Calculated properties

formula; space group; functional; density of states within about 0.2 eV of the Fermi energy [states/eV per atom]; average Fermi velocity [10⁵ m/s]
Cd2PCl; R-3m; AM05; 0.174; 5.379
delta′-NNb; P63/mmc; PBE; 0.202; 4.504